Cd5Ag (P4/mmm)
functional: DFT-r2SCAN
density of electronic states g(E) within roughly 0.2 eV on either side of the Fermi level: 0.371 states/eV per atom
orientationally averaged unscreened plasma frequency: 9.507 eV
ω$_p$ (basal plane): 9.618 eV
Drude plasma frequency for light polarized along c: 9.280 eV
orientation-averaged ρλ product: 8.077 10⁻¹⁶ Ω m²
ρ$_{0λ}$ within the basal plane: 7.870 10⁻¹⁶ Ω m²

hexagonal AgSbSr (#187)
functional: TM
density of electronic states g(E) within roughly 0.2 eV on either side of the Fermi level: 0.237 states/eV per atom
Fermi velocity averaged over the Fermi surface: 3.816 10⁵ m/s

tetragonal BiInO$_2$Sc (#107), +2.4% (001) biaxial strain
functional: DFT-r2SCAN
density of electronic states g(E) within roughly 0.2 eV on either side of the Fermi level: 0.209 states/eV per atom
strain energy per atom: 12.34 meV atom⁻¹
average in-plane normal stress (+ tensile, − compressive): 4.284 GPa

tetragonal Lu$_2$SbTe (#123)
functional: WC
density of electronic states g(E) within roughly 0.2 eV on either side of the Fermi level: 0.352 states/eV per atom
Fermi velocity averaged over the Fermi surface: 7.635 10⁵ m/s

orthorhombic VW$_3$ (#71)
functional: r²SCAN+D3(BJ)
density of electronic states g(E) within roughly 0.2 eV on either side of the Fermi level: 0.390 states/eV per atom
Fermi velocity averaged over the Fermi surface: 7.211 10⁵ m/s
orientationally averaged unscreened plasma frequency: 6.655 eV
orientation-averaged ρλ product: 9.864 10⁻¹⁶ Ω m²
energy per atom referenced to the Fm-3m structure: 6.29 meV atom⁻¹

Ti3Mo2 (R-3m), +2% biaxial strain in the (0001) plane
functional: optB88-vdW
density of electronic states g(E) within roughly 0.2 eV on either side of the Fermi level: 1.334 states/eV per atom
strain energy per atom: 10.42 meV atom⁻¹
average in-plane normal stress (+ tensile, − compressive): 5.226 GPa

orthorhombic N$_5$Nb$_4$Ta (#38), keeping the TaW$_4$N$_5$ lattice
functional: r²SCAN+SOC
density of electronic states g(E) within roughly 0.2 eV on either side of the Fermi level: 0.062 states/eV per atom

hexagonal close-packed titanium, +1% (10-10) biaxial strain
functional: HSE03
density of electronic states g(E) within roughly 0.2 eV on either side of the Fermi level: 0.662 states/eV per atom
Fermi velocity averaged over the Fermi surface: 3.745 10⁵ m/s

trigonal Mo$_2$N (dimolybdenum nitride) (#162)
functional: SCAN+rVV10
density of electronic states g(E) within roughly 0.2 eV on either side of the Fermi level: 0.626 states/eV per atom

monoclinic NbTaV$_3$ (#8), at p = 3 GPa
functional: optB86b-vdW
density of electronic states g(E) within roughly 0.2 eV on either side of the Fermi level: 1.522 states/eV per atom

Zr2Co2Ag (Immm), +0.75% biaxial strain in the (001) plane
functional: AM05
density of electronic states g(E) within roughly 0.2 eV on either side of the Fermi level: 0.889 states/eV per atom
spin polarization near E$_F$: -5.18 %
maximum site-projected spin moment: 0.355 μ_B

cubic AuPdScSn (#216)
functional: WC
density of electronic states g(E) within roughly 0.2 eV on either side of the Fermi level: 0.417 states/eV per atom
Fermi velocity averaged over the Fermi surface: 6.459 10⁵ m/s

Ti5Pt3 (P-4m2)
functional: DFT-HSE06
density of electronic states g(E) within roughly 0.2 eV on either side of the Fermi level: 0.505 states/eV per atom
arithmetic mean of the Voigt and Reuss shear moduli: 90.06 GPa
E$_{VRH}$: 233.8 GPa
second-order elastic constant C$_{11}$: 339.7 GPa
second-order elastic constant C$_{12}$: 112.7 GPa
second-order elastic constant C$_{13}$: 118.0 GPa

rhombohedral Ca$_2$Pd$_3$Sn$_2$ (#160)
functional: DFT (LDA)
density of electronic states g(E) within roughly 0.2 eV on either side of the Fermi level: 0.554 states/eV per atom

hexagonal NPTi$_2$ (#194)
functional: OFR2
density of electronic states g(E) within roughly 0.2 eV on either side of the Fermi level: 0.262 states/eV per atom

YAlSi (P-6m2)
functional: DFT-HSE06
density of electronic states g(E) within roughly 0.2 eV on either side of the Fermi level: 0.143 states/eV per atom

tetragonal P$_2$ScTiV$_2$ (#107), keeping the ScZrV$_2$P$_2$ lattice
functional: AM05
density of electronic states g(E) within roughly 0.2 eV on either side of the Fermi level: 0.438 states/eV per atom

trigonal C$_2$Hf$_3$In$_2$Zr (#156)
functional: BLYP
density of electronic states g(E) within roughly 0.2 eV on either side of the Fermi level: 0.281 states/eV per atom

monoclinic AuBi$_3$Co (#11), +2% (001) biaxial strain
functional: TM
density of electronic states g(E) within roughly 0.2 eV on either side of the Fermi level: 0.610 states/eV per atom

cubic In$_4$P$_3$Sb (#221)
functional: DFT-r2SCAN
density of electronic states g(E) within roughly 0.2 eV on either side of the Fermi level: 0.562 states/eV per atom

Y2Ir2In (Immm)
functional: SCAN+rVV10
density of electronic states g(E) within roughly 0.2 eV on either side of the Fermi level: 0.680 states/eV per atom

β-molybdenum digermanide (#139), uniaxially strained by +1.6% along [001]
functional: DFT-r2SCAN
density of electronic states g(E) within roughly 0.2 eV on either side of the Fermi level: 0.193 states/eV per atom
Fermi velocity averaged over the Fermi surface: 4.128 10⁵ m/s
strain energy per atom: 4.045 meV atom⁻¹
σ$_{uniaxial}$ (tensile > 0): 5.016 GPa

tetragonal AuHf (#129)
functional: DFT-PBEsol
density of electronic states g(E) within roughly 0.2 eV on either side of the Fermi level: 0.495 states/eV per atom
Fermi velocity averaged over the Fermi surface: 5.082 10⁵ m/s

tetragonal CuTaZn$_2$ (#99)
functional: r²SCAN+SOC
density of electronic states g(E) within roughly 0.2 eV on either side of the Fermi level: 0.380 states/eV per atom
Fermi velocity averaged over the Fermi surface: 6.789 10⁵ m/s